Calculated properties

crystal; functional; remark; shortest Zr-Zr distance [angstrom]
Σ19 (32-50)[0001] symmetric tilt grain boundary in hcp Zr; r²SCAN; "r2SCAN puts another bulk phase lower; a lower structure may exist; may depend on the cell's size"; 2.86